Compound; Case; Method; Remark; Net Mo growth per cycle (100 °C) [atoms/nm²]
thermal ALD of Mo on Mo(110) from MoF5, then H2; doses: 10 Pa for 2 s then 100 Pa for 10 s, with 5 s purges; a mean-field microkinetic model on optB88-vdW//rev-vdW-DF2 (worse than guessing on published processes); "this model missed its lab check; no growth of Mo; that may be false, as this functional puts deposition too far uphill"; 0.012